DFT results

When mobile electrons in orthorhombic Sr2Pd3P3 (Immm) is calculated with r2SCAN + SOC (remark: The undoped crystal's own electrons and holes change the coefficient by 10 μV/K or more up to 10²¹ per cm³ at 300 K, up to 10²¹ at 600 K and up to 10²¹ at 900 K, and the second set's often at heavier doping and lower temperature too. Those values hang on the overlap, and on giving electrons and holes the same relaxation time. r2SCAN can close a real gap), the Seebeck coefficient at 600 K and a carrier concentration of 1e+18 cm⁻³ is -1 uV/K, the Seebeck coefficient at 600 K and a carrier concentration of 1e+19 cm⁻³ is -1 uV/K and the Seebeck coefficient at 600 K and a carrier concentration of 1e+20 cm⁻³ is -1 uV/K. We ran HSE06 + SOC on p-type conduction in tetragonal CuAlBr4 (cuprous aluminum tetrabromide) (P-42c) and found that its Seebeck coefficient at 600 K and a carrier concentration of 1e+18 cm⁻³ is 772 uV/K, its Seebeck coefficient at 600 K and a carrier concentration of 1e+19 cm⁻³ is 574 uV/K, its Seebeck coefficient at 600 K and a carrier concentration of 1e+20 cm⁻³ is 379 uV/K and its Seebeck coefficient at 600 K and a carrier concentration of 1e+21 cm⁻³ is 200 uV/K. When holes in Rb2Pd3S4 (Fmmm) is calculated with HSE06 + SOC, the Seebeck coefficient at 600 K and a carrier concentration of 1e+18 cm⁻³ is 740 uV/K, the Seebeck coefficient at 600 K and a carrier concentration of 1e+19 cm⁻³ is 542 uV/K, the Seebeck coefficient at 600 K and a carrier concentration of 1e+20 cm⁻³ is 343 uV/K and the Seebeck coefficient at 600 K and a carrier concentration of 1e+21 cm⁻³ is 146 uV/K. We ran HSE06 + SOC on p-type conduction in tetragonal Hg2GeSiAs4 (I-4) and found that its Seebeck coefficient at 600 K and a carrier concentration of 1e+18 cm⁻³ is 6 uV/K, its Seebeck coefficient at 600 K and a carrier concentration of 1e+19 cm⁻³ is 268 uV/K, its Seebeck coefficient at 600 K and a carrier concentration of 1e+20 cm⁻³ is 160 uV/K and its Seebeck coefficient at 600 K and a carrier concentration of 1e+21 cm⁻³ is 71 uV/K. When p-type conduction in rhombohedral Bi2Se2S (R3m) is calculated with r2SCAN + SOC (remark: The undoped crystal's own electrons and holes change the coefficient by 10 μV/K or more up to 10¹⁸ per cm³ at 300 K, up to 10¹⁹ at 600 K and up to 10²⁰ at 900 K, and the second set's often at heavier doping and lower temperature too. Those values, of which some even have their sign reversed, hang on the gap, and on giving electrons and holes the same relaxation time. r2SCAN usually makes a gap too narrow. HSE06 gives these bands a gap of 0.38 eV), the Seebeck coefficient at 600 K and a carrier concentration of 1e+18 cm⁻³ is -38 uV/K. We ran HSE06 + SOC on p-type conduction in hexagonal WNiP2 (P6_3/mmc) and found that its Seebeck coefficient at 600 K and a carrier concentration of 1e+18 cm⁻³ is -6 uV/K, its Seebeck coefficient at 600 K and a carrier concentration of 1e+19 cm⁻³ is -5 uV/K, its Seebeck coefficient at 600 K and a carrier concentration of 1e+20 cm⁻³ is -5 uV/K and its Seebeck coefficient at 600 K and a carrier concentration of 1e+21 cm⁻³ is -4 uV/K. We ran HSE06 + SOC on holes in Sr5Nb4O15 (P-3c1) (remark: The holes are so heavy that they may hop rather than move in bands, which the calculation assumes) and found that its Seebeck coefficient at 600 K and a carrier concentration of 1e+18 cm⁻³ is 821 uV/K, its Seebeck coefficient at 600 K and a carrier concentration of 1e+19 cm⁻³ is 623 uV/K, its Seebeck coefficient at 600 K and a carrier concentration of 1e+20 cm⁻³ is 424 uV/K and its Seebeck coefficient at 600 K and a carrier concentration of 1e+21 cm⁻³ is 224 uV/K. When p-type conduction in trigonal LaNb7O19 (P321) is calculated with HSE06 + SOC, the Seebeck coefficient at 600 K and a carrier concentration of 1e+18 cm⁻³ is 656 uV/K, the Seebeck coefficient at 600 K and a carrier concentration of 1e+19 cm⁻³ is 458 uV/K, the Seebeck coefficient at 600 K and a carrier concentration of 1e+20 cm⁻³ is 262 uV/K and the Seebeck coefficient at 600 K and a carrier concentration of 1e+21 cm⁻³ is 82 uV/K.